RPA, on RPBE's structures run on PbFCl-type NdOCl, (001) face, sites: 1 finished: RPA adsorption energy of H₂O = -0.76 eV
RPA, on RPBE's structures run on Li₂Ni₂Ga₃ (No. 166), (0001) face, sites: 1 finished: RPA adsorption energy of H₂O = -0.47 eV